Calculated properties

hydroxylated monoclinic ZrO2(-111), with 4.5 bridging OH per nm², C atom (in C3H9NOZr; bonded to 2 H, N and C) of the adsorbed product of the step (O)2Zr(NEtMe)2* + H2O → (O)2Zr(NEtMe)(OH)* + HNEtMe (earlier: Zr(NEtMe)4 binds at O-H and loses NEtMe as HNEtMe, then the grafted group loses NEtMe as HNEtMe to another O-H), coverage 0.75 per nm² by r2SCAN+rVV10 (remark: the product may have lower forms) -> C-H bond distance 1.10 Å, C-N bond distance 1.45 Å, bond distance R(C–C) 1.52 Å, height above the topmost non-hydrogen atom of the adsorbate-free surface 3.5 Å
heavily doped GaP (F-43m) with 3.12% substitution of P by S ([S] = 7.7×10²⁰ cm⁻³), periodic charge-neutral doping, pristine r2SCAN lattice constants, SOC not included by TASK on r2SCAN geometries (remark: the same calculation in HSE06 missed its lab check) -> rigid-band electron optical effective mass of the undoped host at equal carrier density 0.402 m0, unscreened free-carrier plasma energy from rigid filling of the undoped host's conduction bands to the same electron concentration 1.63 eV
zinc-blende InP (F-43m), interstitial P, net spin 0 μB at charge +1 and 1 μB at charge 0 by HISS (remark: this method missed its lab check) -> charge-state transition level (1+/0) referenced to the VBM 1.08 eV, charge-state transition level (1+/0) under the CBM 0.65 eV
amorphous InGaZnO4 of low density (4.75 g/cm³), O atom (bonded to 2 In, 1 Ga and 1 Zn; 2.67 Å from the defect) at an O vacancy with one H 4.1 Å away (charge +1; as H on metal; the missing O was bonded to 2 Ga and 1 Zn; the metals nearest to the vacant site are Zn at 2.0 Å, Ga at 2.5 Å, Ga at 3.3 Å, In at 3.6 Å and In at 3.7 Å) by HSE06 on r2SCAN geometries (remark: such values missed their lab check; a learned potential made the glass; includes a lasting rearrangement of the glass) -> C_Q(¹⁷O) -3.24 MHz
carbon (Fd-3m, cubic), defect pair of a substitutional S dopant and a substitutional O dopant, charge +1, spin 1/2, about Cs symmetry, nucleus: O with 2 C at 1.39 Å, part of the defect, 2.02 Å from the atom with the most spin by DD-PBE0 on HSE06 geometries -> isotropic ¹⁷O HFCC -153 MHz, ¹⁷O dipolar hyperfine coupling T (A∥ = a_iso + 2T) -12.4 MHz, ¹⁷O quadrupole coupling constant -13.3 MHz, integrated spin magnetization in the atom's Voronoi volume 0.088 electrons
bare monoclinic HfO2(001), surface Hf atom (bonded to 5 O, and to O and F of the adsorbate; 1.2 Å below the adsorbate-free surface's top heavy atom) beside reacted hexafluoroacetylacetone (enol) (split into C5HF6O2 (on Hf and O) and H (on O)), coverage 0.95 per nm² by r2SCAN on r2SCAN+rVV10 geometries (remark: the surface is metastable, as it has a lower form; other products may be lower) -> ground-state partial charge on Hf from Bader analysis 2.64 e, Bader charge on Hf in the core-hole state, including the charge of the hole 2.79 e
GaN (P63mc), recoiling N atom, wurtzite structure, bonded to 4 Ga, 192-atom cell at 0 K, kicked about 3° off [000-1], 3° from pointing at a bonded neighbour, on a line that passes 0.1 Å from the Ga atom 1.9 Å ahead, one trajectory after a recoil of 74 eV by r2SCAN molecular dynamics (remark: the pseudopotentials are a few % off in the closest collision) -> recoil atom kinetic energy after 2.47 fs 55.94 eV, recoil atom kinetic energy after 3.59 fs 20.01 eV, recoil atom kinetic energy after 5.45 fs 13.80 eV, recoil atom kinetic energy after 8.07 fs 35.54 eV, recoil atom kinetic energy after 11.61 fs 32.50 eV, recoil atom kinetic energy after 17.51 fs 29.56 eV
gas-phase complex formed between InF3 and (CH3)2NNH2 before protolysis releases HF and leaves In(CH3N(CH3)NH)F2, calculated as a singlet by ωB97M-V//ωB97X-D3(BJ) (remark: not checked against measurements) -> enthalpy at 298 K with respect to the infinitely separated reactants -158.5 kJ mol⁻¹
low-k organosilicate glass (SiCOH) with a 1:1 CH3:Si ratio (Si22C22O33H66 supercell), reaction Si-CH3 + CH3OH → Si-OCH3 + CH4 of one molecule with one Si-CH3 bond, attack on Si bonded to 3 O and 1 C, cleaving one 1.85 Å bond to C that carries 3 H and 1 Si, at 111°, 111° and 112° to that bond, site chosen for low product energy by r2SCAN+rVV10 (remark: barely checked against measurements; the glass is a bond-switching model; probably about 0.2 eV too low, to judge by coupled cluster on molecules) -> energy of the activated complex relative to the free gas and the bare glass 1.57 eV, activation energy relative to the molecule's lowest-energy state next to the bond 1.62 eV
extra Ga atom at an interstitial site near the amorphous Al2O3/amorphous InGaZn4O7 interface, depth 0.2 Å in amorphous Al2O3 measured from interface 1, bonds to 4 O in the +3 charge state and to 3 O and 2 Zn in the +1 state by TASK (remark: one site in one model; includes a wider rearrangement of the stack; the defect moves or rebonds away from this site; not converged with the cell's size; its depth differs with its charge; the same calculation in HSE06 missed its lab check) -> defect effective U parameter centered on charge state +2 -1.38 eV
clean C54-TiSi2(001) slab, surface Ti atom (bonded to 10 Si, and to C of the adsorbate; 2.1 Å below the adsorbate-free surface's top heavy atom) beside reacted CF (split into C (on Si and Ti) and F (on Ti)), θ = 0.64 nm⁻² by r2SCAN ΔSCF on r2SCAN+rVV10 geometries (remark: its lab check passed, but had no case like this; the thin slab distorts; the surface is metastable, as it has a lower form; its calibration, in a metal, may not carry over; other products may be lower) -> Ti 2p3/2 binding energy (referenced to the Fermi level, calibrated to one measured line) 453.70 eV
the reaction Ru(acac)3* → Ru(CH3C(O)CC(CH3)O)(acac)2* + H* on Al-terminated RuAl(100) precovered with 22.3 Ru per nm², 1.61 nm² cell, acac: acetylacetonate by RPBE//rev-vdW-DF2 (remark: the search may have missed a lower arrangement of the layer) -> forward barrier E_a,fwd, referenced to the adsorbed reactant 1.13 eV, E_TS − E(gas-phase reactant) -1.92 eV
In-Ga-Zn oxide (amorphous, 1:3:6 metal atomic ratio), O atom (bonded to 2 Ga and 2 Zn; to 2 Ga and 1 Zn without the defect; 2.85 Å from the defect) at interstitial H (charge -1; as H on metal; nearest metals Zn at 1.6 Å, Zn at 1.9 Å, Zn at 2.7 Å, Ga at 2.9 Å and Zn at 3.3 Å) by LAK on r2SCAN geometries (remark: such values missed their lab check; a learned potential made the glass; usually not the lowest form at this charge; includes a lasting rearrangement of the glass; the sign means little, as η is near 1) -> C_Q(¹⁷O) -2.68 MHz
single Bi atom adsorbed at the B step edge (triangular microfacet) of Al(111) by PBEsol -> E_step − E_terrace (adatom at the lower step edge) -0.415 eV
interstitial H near the interface of amorphous Al2O3 on bixbyite In2O3(001), 0.4 Å into the amorphous Al2O3 from interface 2, bonded to 1 O at charge +1, bonded to 1 In at charge -1 by TASK (remark: one site in one model; shallow levels aren't counted) -> stable net charge for E_F anywhere between E_v and E_c of bixbyite In2O3 1 e
Ga-Sb bond breaking by HF(aq) in GaSb modeled as a Ga(OH)2(H2O)-SbH2 cluster, pathway with the entering group first bound to the metal, at 1 M etchant with 3 more explicit waters by r2SCAN-D4/SMD//B3LYP-D4 (remark: this method missed its lab check; includes the metal's uptake of water; the metal may hold too few waters) -> ΔG(separated reactants → product complex) at 25 °C -11.7 kJ mol⁻¹
reaction Cu(P(CH3)3)(Cp)* → Cu(P(CH3)3)* + (Cp)* on Al-terminated θ-CuAl2(001) precovered with 21.9 Cu per nm², cell cross-section 1.83 nm^2 by optB88-vdW//rev-vdW-DF2 (remark: the same calculation in rev-vdW-DF2 missed its lab check on clean surfaces' barriers; an adsorbate's ring lies on the surface, and has nearly left its metal; it may split as it lands; the layer has a lower arrangement that the search missed; the saddle has no imaginary mode on a rigid slab; the layer is metastable) -> forward barrier E_a,fwd, referenced to the adsorbed reactant 0.02 eV
unsupported ultrathin film of rutile-phase TiO2 (P42/mnm) consisting of 10 cation planes parallel to (001), (2×2) surface cell, 3 extra O in peroxide form per face per 84 Å² by LDA on r2SCAN+rVV10 geometries (remark: not checked against measurements; these methods wrongly put other TiO2 phases below rutile) -> ΔE vs. bulk rutile (P42/mnm) + free O2 at 0 K 404.5 meV per cation
amorphous GeS2 network, reaction Ge-S + NH3 → Ge-NH2 + H-S of one molecule with one Ge-S bond, local geometry of one site selected for a low transition state: Ge–S 2.15 Å, Ge–S–Ge 105°, 3 S nearest neighbours at the attacked Ge, 2 Ge at the leaving S by r2SCAN+rVV10 (remark: a learned potential made the glass; the highest of 2 saddles) -> change in zero-point energy from the isolated gas molecule and empty glass to the transition state -0.06 eV
ordered Hf0.5Zr0.5O2 (Pc, monoclinic), defect pair of Y at the Zr position and La at the Zr position, polar orthorhombic phase, Hf and Zr in alternate (001) planes, charge -1, spin 1/2, about C1 symmetry, nucleus: La with 8 O at 2.29 to 2.94 Å, part of the defect, 2.29 Å from the atom with the most spin by PBEsol on HSE06 geometries (remark: this charge is never the stable one) -> integrated spin magnetization in the atom's Voronoi volume 0.038 electrons
vacancy on an O site near the interface of SiO2 with polar-face 4H-SiC (structure model 4), 5.1 Å into the amorphous SiO2 from interface 1, the Si face, (0001), of 4H-SiC against SiO2, total charge 0, reaction: Si-Si + a free H atom → Si• + H-Si, or a bridge of H by r2SCAN+rVV10 (remark: one path at one site in one model; may include a change elsewhere in the stack; the start is hardly a minimum; not checked against measurements) -> E_IS relative to neutral site + free H atom -0.13 eV
(101)-oriented alpha-cristobalite SiO2 with 4.9 Q3 Si-OH surface sites per nm², gain peak (mostly the scissor of NH2 bonded to N) in the infrared difference spectrum (after less before, reacting groups only, field normal to the surface, 20 cm-1 line width) of the step O-MoCl4* + N2H4 → O-MoCl3(NHNH2)* + HCl (earlier: MoCl5 binds at O-H and loses Cl as HCl), supercell cross-section 1.6 nm² by r2SCAN+rVV10 (remark: not checked against measurements; the product may have lower forms) -> IR intensity gain per cell, expressed as a single line of equal peak height 6.6 km/mol
reaction HfH(cyclo[CCHCHCHCH])Cp(NH)Cl* → HfH(cyclo[CCHCHCHCH])CpCl* + NH* on Hf/N-terminated HfN(100) by rev-vdW-DF2 (remark: the barrier may be too low, as DFT didn't follow the whole path) -> d_TS(Hf-N), breaking bond 3.17 Å, TS imaginary mode frequency with a frozen slab (absolute value) 51 cm^-1, net charge on the adsorbate at the saddle point (Bader partitioning) -2.10 e, zero-point vibrational energy correction to the forward reaction barrier -0.03 eV
m-phase Hf0.5Zr0.5O2 (P21/c) containing scandium at 6.25% and phosphorus at 6.25% of all cations, fully relaxed, single Hf14Zr14Sc2P2O64 SQS by LDA -> average low-frequency dielectric constant at constant strain 18.2, smallest principal value of ε_r^S (static) 15.7, intermediate principal component of the static permittivity tensor (clamped) 18.3, ε_max^S (static, largest principal value) 20.7